Computed values

Nb1 O1 Sc3 (Pm$\bar{3}$m, No. 221)
functional: r2SCAN
shear modulus: 51 GPa
Young's modulus: 132 GPa

In2 Se3 (P$\bar{3}$m1, No. 164)
functional: r2SCAN+rVV10
shear modulus: 18 GPa
Young's modulus: 47 GPa

Ag4 La1 Y5 (P4/mmm, No. 123)
functional: r2SCAN
shear modulus: 27 GPa
Young's modulus: 69 GPa

Bi3 Ir1 O7 (Cmcm, No. 63)
functional: r2SCAN
shear modulus: 66 GPa
Young's modulus: 174 GPa

Hg1 Pr4 Se3 (I4/mmm, No. 139)
functional: r2SCAN+rVV10
shear modulus: 38 GPa
Young's modulus: 98 GPa

Pd1 Se1 (P4$_2$/m, No. 84)
functional: r2SCAN+rVV10
shear modulus: 24 GPa
Young's modulus: 66 GPa

Co11Ga24P (I4/mmm)
functional: r2SCAN
shear modulus: 60 GPa
Young's modulus: 156 GPa

Cu3 Er1 Se3 (P$\bar{3}$1m, No. 162)
functional: r2SCAN
shear modulus: 28 GPa
Young's modulus: 74 GPa

Mo1 N4 Sc3 (I$\bar{4}$3m, No. 217)
functional: r2SCAN+rVV10
shear modulus: 175 GPa
Young's modulus: 423 GPa

Ag2 Ge1 S3 Te1 Zn1 (Cm, No. 8)
functional: r2SCAN+rVV10
shear modulus: 18 GPa
Young's modulus: 49 GPa

Gd3 Ni6 Si2 (Im$\bar{3}$m, No. 229)
functional: r2SCAN
shear modulus: 68 GPa
Young's modulus: 172 GPa

Ca1 O6 Sn1 Ti2 (Amm2, No. 38)
functional: PBEsol
shear modulus: 49 GPa
Young's modulus: 125 GPa

Al1 C2 Nb3 (P6$_3$/mmc, No. 194)
functional: LDA
shear modulus: 152 GPa
Young's modulus: 371 GPa

Cr1 O6 Ta1 Ti1 (P4$_2$nm, No. 102)
functional: r2SCAN
shear modulus: 110 GPa
Young's modulus: 285 GPa

Ir1 Zn3 (I4/mmm, No. 139)
functional: r2SCAN
shear modulus: 56 GPa
Young's modulus: 152 GPa

Au1 Ir2 Y5 (I4/mcm, No. 140)
functional: r2SCAN
shear modulus: 21 GPa
Young's modulus: 59 GPa

Al1 Cu2 In1 Te4 (I$\bar{4}$, No. 82)
functional: r2SCAN
shear modulus: 24 GPa
Young's modulus: 63 GPa

cubic Rb$_2$Se
functional: r2SCAN+rVV10
shear modulus: 7 GPa
Young's modulus: 17 GPa

Cs12 F28 Ir3 Pd1 (Immm, No. 71)
functional: r2SCAN
shear modulus: 9 GPa
Young's modulus: 24 GPa

Ti2Be3Zn (P63/mmc)
functional: r2SCAN
shear modulus: 107 GPa
Young's modulus: 250 GPa

Be2 Er3 Ni7 (R$\bar{3}$m, No. 166)
functional: r2SCAN
shear modulus: 67 GPa
Young's modulus: 175 GPa

F1 O4 P1 Sn1 (C2/c, No. 15)
functional: r2SCAN
shear modulus: 36 GPa
Young's modulus: 93 GPa

Ba2 Fe6 O11 (Pnnm, No. 58)
functional: r2SCAN+U
shear modulus: 39 GPa
Young's modulus: 104 GPa

Li4MgSb2 (R-3m)
functional: r2SCAN+rVV10
shear modulus: 24 GPa
Young's modulus: 58 GPa